Simulation summary

KH<sub>4</sub>F<sub>5</sub> (I4<sub>1</sub>/a) by HSE06 hybrid DFT => theoretical min. direct gap 10.05 eV
LiAgB2S5 (C2221), element: Li by PBEsol, harmonic => PBEsol frequency of the lowest zone-center optical mode (imaginary given as negative) 37 1/cm, PBEsol maximum zone-center phonon frequency without the nonanalytic term 959 1/cm, minimum phonon wavenumber over wave vectors that double the unit cell (DFT-PBEsol, negative when imaginary) 22 1/cm, PBEsol minimum phonon frequency ω<sub>min</sub> (negative if imaginary, otherwise set to 0) 0 1/cm, maximum phonon frequency (PBEsol) 965 1/cm, PBEsol mean phonon frequency ⟨ω⟩ 319 1/cm
cobalt thorium iodide (CoThI<sub>6</sub>) (P-31c) by r²SCAN+U+rVV10 => highest magnetic moment on any atom 2.65 μB, μ_0M_s 0.00 T, energy of the lowest non-ferromagnetic order relative to the ferromagnetic state -1 meV per magnetic atom
lutetium oxide iodide (LuOI) (R-3m) by HSE06 hybrid DFT => net magnetic moment μ 0.00 μB/atom